DFT results

## SrCaBiBr (space group R3m)
DFT-PBEsol results
average volume per atom: 34 A^3/atom